Calculations on a Ge–Ti defect pair (Ge<sub>Al</sub>–Ti<sub>Al</sub>) in wurtzite AlN (charge -1, spin 1/2, about Cs symmetry, nucleus: Al with 4 N at 1.88 to 1.90 Å, 3.05 Å from the atom with the most spin, mean of 2 alike) with r²SCAN on HSE06 geometries (remark: the isotropic part lacks core polarization) yield an isotropic ²⁷Al hyperfine coupling a of 10.9 MHz and an axial ²⁷Al hyperfine coupling b (A∥ = a + 2b) of -0.40 MHz.
Calculations on wurtzite GaN with Mg on 16.7% of the cation sites and Hf on 16.7% of the cation sites ((0001) film at -2% biaxial strain, one quasi-random Ga32Mg8Hf8N48 cell, uniform polarization reversal through the layered hexagonal structure) with PBEsol (remark: the same calculation in r2SCAN+rVV10 missed its lab check; real films switch at far lower fields) yield an intrinsic coercive field from the path's steepest slope (forward) of 33.9 MV/cm and an intrinsic coercive field from the path's steepest slope (backward) of 34.3 MV/cm.
With PBEsol ΔSCF on r²SCAN geometries, we obtain for La on Zr's site next to a vacancy of O in monoclinic ZrO2 [P21/c] (charge -1, on the O site with 3 Zr at 2.05 to 2.16 Å, atom: Zr with 6 O at 2.05 to 2.31 Å, 2.2 Å from the defect) (remark: such values missed their lab check, which had only other elements; less sure, as charge may have moved towards the hole) a core-level Zr 3d binding-energy shift (relative to the perfect crystal) of -1.33 eV.
With r2SCAN, we obtain for an O atom (bonded to 3 In and 1 Ga; 3.41 Å from the defect) at an O vacancy holding two H (charge +2; as one H on metal and a hydroxyl; the missing O was bonded to 2 In and 2 Ga; nearest metals Ga at 2.0 Å, In at 2.3 Å, Ga at 2.3 Å, In at 3.0 Å and In at 3.3 Å) in amorphous In-Ga oxide (In:Ga = 1:1) (remark: not checked against measurements; a learned potential made the glass; without the cell's charged background, about 0.2 eV higher per unit of positive charge; with the core hole its sign may differ) an initial-state O 1s binding-energy shift (relative to its element's mean in the defect-free film) of -0.01 eV and an initial-state O 1s binding-energy shift (relative to the same atom without the defect) of 0.11 eV.